First-principles data

Calculations on Ta4VW5 [P4/mmm] with PET-OMat-S (machine-learned potential) yield a lowest q = 0 optical phonon frequency ν$_{opt}$ (minus sign if imaginary) of 36.06 cm⁻¹. Calculations on Ag$_7$Pb$_3$ [C2/m, monoclinic] with SevenNet-0 (machine-learned potential) yield a lowest q = 0 optical phonon frequency ν$_{opt}$ (minus sign if imaginary) of 28.27 cm⁻¹.